Simulation summary

With hybrid DFT (HSE06), we obtain for Os on Ga's site in wurtzite GaN (space group P63mc) (charge 0, spin 1/2, about Cs symmetry, nucleus: Ga with 4 N at 1.95 to 1.96 Å, 3.21 Å from the atom with the most spin) (remark: the isotropic part lacks core polarization) an isotropic hyperfine parameter a(⁶⁹Ga) of 74.9 MHz and a Ga-69 dipolar hyperfine constant A_dip (A∥ = A_iso + 2A_dip) of 2.73 MHz.